Simulation summary

Tl3ScSe3 (space group P21/m) by r2SCAN+rVV10 -> average Bader charge of Tl 0.48 e, average Bader charge of Sc 1.80 e, average Bader charge of Se -1.08 e
Ca4CdTe5 (space group R-3m) by r2SCAN+rVV10 -> average Bader charge of Ca 1.47 e, average Bader charge of Cd 0.77 e, average Bader charge of Te -1.33 e
Pt3Ge (space group C2/m) by r²SCAN -> average Bader charge of Pt -0.31 e, average Bader charge of Ge 0.92 e
Pd5CuAu4 (space group P4/mmm) by r²SCAN -> average Bader charge of Pd 0.00 e, average Bader charge of Cu 0.27 e, average Bader charge of Au -0.07 e
Ti6CoZn (space group I4/mmm) by r²SCAN -> average Bader charge of Ti 0.42 e, average Bader charge of Co -1.33 e, average Bader charge of Zn -1.16 e
La12SnGe4S28 (space group P1) by r²SCAN -> average Bader charge of La 1.96 e, average Bader charge of Sn 1.63 e, average Bader charge of Ge 1.44 e, average Bader charge of S -1.10 e
GaTeI7 (space group Pc) by r2SCAN+rVV10 -> average Bader charge of Ga 1.04 e, average Bader charge of Te 0.80 e, average Bader charge of I -0.26 e
type-I clathrate Sr4Si23 by r²SCAN -> average Bader charge of Sr 1.41 e, average Bader charge of Si -0.24 e
Fe2(HPO3)3 (space group P63/m) by r2SCAN+U -> average Bader charge of Fe 2.06 e, average Bader charge of H -0.58 e, average Bader charge of P 3.69 e, average Bader charge of O -1.50 e
Sr11Ge4N6 (space group P4/nbm) by r²SCAN -> average Bader charge of Sr 1.36 e, average Bader charge of Ge -0.97 e, average Bader charge of N -1.85 e
Sr2Au4Zn3Al (space group P-4m2) by r²SCAN -> average Bader charge of Sr 1.45 e, average Bader charge of Au -1.31 e, average Bader charge of Zn 0.29 e, average Bader charge of Al 1.46 e
CuInI4 (space group I-4) by r2SCAN+rVV10 -> average Bader charge of Cu 0.39 e, average Bader charge of In 1.12 e, average Bader charge of I -0.38 e
VCr3Pt12 (space group P4/mmm) by r²SCAN -> average Bader charge of V 1.43 e, average Bader charge of Cr 1.18 e, average Bader charge of Pt -0.41 e
MgZn2Al2 (space group I4/mmm) by r²SCAN -> average Bader charge of Mg 1.58 e, average Bader charge of Zn -1.49 e, average Bader charge of Al 0.70 e
Ba6Sr2Pt (space group Fm-3m) by r²SCAN -> average Bader charge of Ba 0.63 e, average Bader charge of Sr -0.81 e, average Bader charge of Pt -2.04 e
Ag2Cu2Cl5 (space group P21/m) by r2SCAN+U+rVV10 -> average Bader charge of Ag 0.63 e, average Bader charge of Cu 0.78 e, average Bader charge of Cl -0.56 e
Ba2Ag5Zn5 (space group Amm2) by r²SCAN -> average Bader charge of Ba 1.25 e, average Bader charge of Ag -0.52 e, average Bader charge of Zn 0.02 e
Y8InS4 (space group I4/m) by r2SCAN+rVV10 -> average Bader charge of Y 1.14 e, average Bader charge of In -2.14 e, average Bader charge of S -1.75 e
MgCu2Zn4 (space group I4/mmm) by r²SCAN -> average Bader charge of Mg 1.59 e, average Bader charge of Cu -0.20 e, average Bader charge of Zn -0.30 e
La3SbN2 (space group Pmmn) by r²SCAN -> average Bader charge of La 1.73 e, average Bader charge of Sb -1.69 e, average Bader charge of N -1.75 e
CaLa2SnO6 (space group R-3) by r²SCAN -> average Bader charge of Ca 1.56 e, average Bader charge of La 2.13 e, average Bader charge of Sn 2.53 e, average Bader charge of O -1.39 e
In4ICl3 (space group Cmmm) by r2SCAN+rVV10 -> average Bader charge of In 0.74 e, average Bader charge of I -0.61 e, average Bader charge of Cl -0.78 e
SrMnTa2N4 (space group Cmcm) by r²SCAN -> average Bader charge of Sr 1.45 e, average Bader charge of Mn 1.07 e, average Bader charge of Ta 2.20 e, average Bader charge of N -1.73 e
Ba4SrSn3O12 (space group Im-3m) by r²SCAN -> average Bader charge of Ba 1.60 e, average Bader charge of Sr 1.57 e, average Bader charge of Sn 2.54 e, average Bader charge of O -1.30 e
BaSrSn (space group Pnma) by r²SCAN -> average Bader charge of Ba 1.16 e, average Bader charge of Sr 1.26 e, average Bader charge of Sn -2.42 e
Au2AsP2 (space group C2/m) by r²SCAN -> average Bader charge of Au -0.08 e, average Bader charge of As 0.20 e, average Bader charge of P -0.01 e
ZrNb6Cl18 (space group R-3) by r2SCAN+rVV10 -> average Bader charge of Zr 2.45 e, average Bader charge of Nb 1.39 e, average Bader charge of Cl -0.60 e
YZn3As3 (space group P63/mmc) by r²SCAN -> average Bader charge of Y 1.83 e, average Bader charge of Zn 0.60 e, average Bader charge of As -1.21 e
La2Cu2Ag (space group Cmmm) by r²SCAN -> average Bader charge of La 1.34 e, average Bader charge of Cu -0.79 e, average Bader charge of Ag -1.09 e
PbZnBP2O9 (space group P-1) by r²SCAN -> average Bader charge of Pb 1.55 e, average Bader charge of Zn 1.46 e, average Bader charge of B 2.45 e, average Bader charge of P 3.88 e, average Bader charge of O -1.47 e
U2Pt2In (space group P4/mbm) by r²SCAN -> average Bader charge of U 1.58 e, average Bader charge of Pt -1.50 e, average Bader charge of In -0.15 e
RbAcSiSe4 (space group P21/m) by r2SCAN+rVV10 -> average Bader charge of Rb 0.83 e, average Bader charge of Ac 2.03 e, average Bader charge of Si 2.25 e, average Bader charge of Se -1.28 e